Compound  Case  Functional  Remark  Result
N-doped SiGe (F-43m, 2.2×10²⁰ cm⁻³, 0.926% of Si sites substituted)  ordered alloy, neutral dopants in a periodic supercell, undoped r2SCAN lattice parameters, without SOC  TASK on r2SCAN geometries  not checked against measurements  computed average majority-spin in-gap impurity band energy relative to the VBM 0.51 eV; computed in-gap impurity band minimum above the VBM (majority spin) 0.35 eV; computed top of the majority-spin in-gap impurity band relative to the VBM 0.56 eV; occupancy of the majority-spin in-gap impurity band 96 %; dopant (N) contribution to the spin-majority defect band in the gap 13 %; contribution from the neighbours of N to the impurity band in the band gap (majority spin) 37 %
4H-SiC(0001), with one H on each top Si atom  -  HSE06//r2SCAN+rVV10  a thin slab's edges, which may be those of its other face  E_VBM vs. vacuum level -6.50 eV; conduction band edge energy on the absolute vacuum scale -3.08 eV
amorphous InGaZnO_x (In/Ga/Zn molar ratio 2/1/2)  In atom (with a share of the trapped electrons; neighbours O at 2.09, 2.16, 2.26 and 2.30 Å; nearest metal Ga at 2.59 Å; 3.62 Å from the defect) at an O vacancy holding one H (charge -1; as H on metal; the missing O was bonded to 2 Ga and 1 Zn; nearest metals Zn at 1.7 Å, Ga at 1.8 Å, Ga at 2.6 Å, Zn at 2.9 Å and In at 3.2 Å)  HSE06 on r2SCAN geometries  such values missed their lab check, which had only other elements; a learned potential made the glass; it may ionize in a larger cell; metals trap two of the electrons, and in HSE06 such forms are almost never as stable as charge +1; includes a lasting rearrangement of the glass  ¹¹⁵In quadrupole coupling C_Q (eQV_zz/h) 202 MHz; electric field gradient asymmetry parameter 0.43
gaseous NiO  name: nickel monoxide  ωB97M-V//ωB97X-D3(BJ)  a ground state's spin is unsure  energy change of the anion on relaxation from the neutral geometry -0.02 eV
amorphous InGaZnO4  O atom (bonded to 1 In, 1 Ga and 1 Zn; 2.62 Å from the defect) at interstitial H (charge +1; as a hydroxyl; nearest metals In at 2.6 Å, In at 2.7 Å, Ga at 3.0 Å, Ga at 3.0 Å and Zn at 3.4 Å)  LAK on r2SCAN geometries  such values missed their lab check; a learned potential made the glass  electric quadrupole coupling constant C_Q of the O-17 nucleus 4.71 MHz
dissociation of Ru(acac)3* into Ru(acac)2* and acac* on Ru(0001) with 5.0 preadsorbed H atoms per nm²  1.59 nm² cell, acac: acetylacetonate  rev-vdW-DF2  this method missed its lab check on clean surfaces' barriers; the search may have missed a lower arrangement of the layer; any barrier to entering the layer is left out; DFT didn't follow the whole path  transition-state energy relative to the gas-phase reactant -2.72 eV
wz-Al₀.₇₅Sc₀.₂₅N:Ca,Zr with 2.08% Ca and 2.08% Zr as percentages of all cation sites  stress-free, Al₃₄Sc₁₂ZrCaN₄₈ SQS supercell, one configuration, monodomain  r2SCAN+rVV10  not checked against measurements  elastic stiffness constant C11 316 GPa; elastic stiffness constant C12 146 GPa; elastic stiffness constant C13 129 GPa; elastic stiffness constant C33 242 GPa; elastic stiffness constant C44 100 GPa
amorphous Ga₂O₃ (a-Ga₂O₃)  Ga atom (bonded to 5 O; 3.53 Å from the defect) at interstitial H (charge -1; as H on metal; nearest metals Ga at 1.7 Å, Ga at 1.8 Å, Ga at 2.6 Å, Ga at 3.2 Å and Ga at 3.4 Å)  DFT-r2SCAN  not checked against measurements; a learned potential made the glass; usually not the lowest form at this charge; without the cell's charged background, about 0.2 eV higher per unit of positive charge; with the core hole its sign may differ  initial-state contribution to the Ga 1s binding energy shift from the average over Ga atoms in the defect-free film -0.06 eV; Ga 1s binding energy shift without final-state effects, relative to the same atom in the absence of the defect -0.03 eV
N_O in amorphous In-Ga-Zn-O (In:Ga:Zn = 2:2:1)  first shell of the O site before the defect is introduced: Ga at 1.86 Å, In at 2.09 and 2.23 Å  DFT-HSE06  a learned potential made the glass; not checked against measurements, and a related check on crystals missed; a single hole may be bound too weakly; one site in one model; includes a lasting rearrangement of the glass  donor ionization energy (+1/0) 1.10 eV; donor level (+1/0) above E_v 1.63 eV
bare, unpassivated (001) surface of the C54 polymorph of TiSi₂  N atom (bonded to O, and to 2 Si and Ti of the surface) of intact adsorbed NO, 0.64 nm⁻² coverage  RPBE ΔSCF on r2SCAN+rVV10 geometries  not checked against measurements; the thin slab distorts; the surface is metastable, as it has a lower form; at best metastable, as a reacted form is lower  E_B(N 1s) + Φ(adsorbate-free surface) − E_B(N 1s of N bonded to 3 H in gas-phase NH₃) -3.19 eV
GaAs(110), with one OH on each top Ga and one H on each top As  O atom (in ClMoO2; bonded to Mo; one of 2 alike) of the adsorbed product of the step O-H* + MoO2Cl2 → O-MoO2Cl* + HCl, coverage 0.74 per nm²  r2SCAN on r2SCAN+rVV10 geometries  the surface is metastable, as it has a lower form; the product may have lower forms  O Bader charge (ground state) -0.87 e; range (max − min) of O 1s shifts over like atoms in the initial-state approximation 0.08 eV
the aqueous cleavage of the P-F bond of [PH(O)2-F]⁻ by acid hydrolysis with H3O⁺  3 further explicit waters, etchant at 1 mol/L, associative path  ωB97M-V/SMD//B3LYP-D4  this method missed its lab check; probably too high, as the hydronium must stay beside the bond  gas-phase electronic contribution to the activation free energy at 25 °C -430.5 kJ/mol; continuum solvation contribution to the Gibbs energy of activation at 25 °C 455.3 kJ/mol; zero-point energy contribution to the Gibbs free energy of activation at 25 °C 6.4 kJ/mol; thermal enthalpy component of the free energy barrier at 25 °C -6.0 kJ/mol; entropic contribution (−TΔS‡) to the Gibbs free energy of activation at 25 °C 62.9 kJ/mol